Computed values

compound  space group  system  theory  calculated E_gap [eV]  measured
Ta₂Nb₂VN₅  C2/m, monoclinic  at 9 GPa  LAK  0.00  -
bixbyite indium(III) oxide  -  -  revPBE  0.80  optical gap 3.75 eV (undoped)